r2SCAN+rVV10 run on monoclinic NiPtBi4 in P21/c finished: imaginary dielectric function ε_2 (interband only) at 0.5 eV = 82, imaginary dielectric function ε_2 (interband only) at 0.75 eV = 68, imaginary dielectric function ε_2 (interband only) at 1 eV = 64, imaginary dielectric function ε_2 (interband only) at 1.25 eV = 51, imaginary dielectric function ε_2 (interband only) at 1.5 eV = 49, imaginary dielectric function ε_2 (interband only) at 2 eV = 32
r2SCAN meta-GGA run on hexagonal Cr4InGeC2 in P-6m2 finished: imaginary dielectric function ε_2 (interband only) at 0.5 eV = 28, imaginary dielectric function ε_2 (interband only) at 0.75 eV = 29, imaginary dielectric function ε_2 (interband only) at 1 eV = 28, imaginary dielectric function ε_2 (interband only) at 1.25 eV = 26, imaginary dielectric function ε_2 (interband only) at 1.5 eV = 26, imaginary dielectric function ε_2 (interband only) at 2 eV = 23